First-principles data

When In6P3As2Sb (space group P-4m2) (-1.2% uniaxial strain along [110]) is calculated with GFN1-xTB (tight binding), the energy relative to the unstrained structure is 0.405 meV/atom and the tension-positive uniaxial stress is -0.382 GPa.

We ran rigid-ion Morse (force field) on Sc2O3 (space group R3m) (-0.5% uniaxial strain along [1-100]) and found that its energy relative to the unstrained structure is 0.098 meV/atom and its tension-positive uniaxial stress is -0.503 GPa.

When rock-salt TiN (space group Fm-3m) (+0.75% biaxial strain in the (110) plane) is calculated with GFN1-xTB (tight binding), the energy relative to the unstrained structure is 1.657 meV/atom and the average in-plane stress (tensile positive) is 2.845 GPa.

We ran MEAM (force field) on orthorhombic MnCoNi$_2$ (space group Pmmm) (under uniaxial strain of +1% in the [100] direction, other dimensions fixed) and found that its energy relative to the unstrained structure is 1.014 meV/atom and its tension-positive uniaxial stress is 2.827 GPa.

When Si5C3 (space group P-43m) (-1.5% biaxial strain in the (001) plane) is calculated with non-SCC DFTB (tight binding), the energy relative to the unstrained structure is 3.652 meV/atom and the average in-plane stress (tensile positive) is -2.589 GPa.

We ran EAM (force field) on tetragonal CoPd$_2$Ni (space group P4/mmm) (under biaxial strain of +3% in the (110) plane, other dimensions fixed) and found that its energy relative to the unstrained structure is 27.24 meV/atom and its average in-plane stress (tensile positive) is 10.47 GPa.

We ran PBE on α-aluminum sulfide (+2% biaxial strain parallel to (0001)) and found that its energy relative to the unstrained structure is 2.916 meV/atom and its average in-plane stress (tensile positive) is 1.018 GPa.

When monoclinic Ge$_4$S$_2$SeTe (space group Pm) (-1% axial strain in the [100] direction) is calculated with rev-vdW-DF2, the energy relative to the unstrained structure is 0.217 meV/atom and the tension-positive uniaxial stress is -0.224 GPa.